Computed values

With LDA, we obtain for ordered ScGe₂In₀.₅Ga₀.₅Te₅ (P3m1) (remark: doubtful: it includes the strain energy of another functional's geometry) a formation energy of -0.36 eV/atom. Calculations on a neutral Nb monovacancy (V_{Nb}) in ordered Ta₀.₅Nb₀.₅S₀.₅Se₁.₅ (P3m1) (calculated in a cell of 24 atoms) with PBE+D3(BJ) yield a density of states within about 0.4 eV of the Fermi level of 0.580 states/eV per atom. Calculations on FeNiB₂ (100) (Pmn2₁) (6.1 Å thick film) with PBE (remark: doubtful) yield a mean distance to the nearest neighbour of 1.926 Å, a distance between the film's outermost nuclei of 4.659 Å and a shortest distance between two atoms of 1.787 Å. Calculations on the (001) surface of Nb5Te4 (I4/m) (5.4 Å film) with PBE (remark: doubtful: it includes the strain energy of another functional's geometry) yield a surface energy of 0.99 J/m2. With WC, we obtain for a (110) film of PtAl₂ (ca. 8 Å thick, outermost aluminum exchanged for indium) a density of states within about 0.2 eV of the Fermi level of 0.455 states/eV per atom. Calculations on the (10-10) surface of hcp Ru (P63/mmc) (9.4 Å film) with PBE yield a mean distance to the nearest neighbour of 2.619 Å, a distance between the film's outermost nuclei of 7.604 Å and a shortest distance between two atoms of 2.598 Å. Calculations on NbW (P2₁/m) with PET-MAD-S 1.6 (machine-learned potential) yield a volume of 17.0 Å³/atom. Calculations on Pb on the Sb site (Pb_{Sb}) (next to 3 Co and 1 Ni) in Mn₂CoNiSb₂ (R3m) (substituted fraction x = 1/8) with PBEsol yield a lattice constant a of 4.083 Å, a lattice constant c of 20.06 Å, a mean distance from the doped site to its 4 nearest neighbours of 2.579 Å and a change in volume per atom of 0.660 %. Calculations on I on the S site (I_{S}) (site 3 of 5) in ordered CdS₀.₆₂₅Se₀.₃₇₅ (P3m1) (substituted fraction x = 1/15) with r²SCAN+D4 (remark: doubtful: it includes the strain energy of another functional's geometry) yield a substitution energy of 1.32 eV. With r2SCAN, we obtain for Nb on the Ti site (Nb_{Ti}) (site 2 of 2) in orthorhombic La₂Ti₂O₇ (Cmc2₁) (substituted fraction x = 1/8) a net spin moment of the cell of 0.998 μB and a largest spin moment on one atom of 0.176 μB. With r2SCAN, we obtain for WMo₅ (100) (P2/m) (10.8 Å thick film) a surface energy of 3.22 J/m2. With r2SCAN, we obtain for a sheet of MoPBr (R3m) (2L) a density of states within about 0.2 eV of the Fermi level of 0.508 states/eV per atom.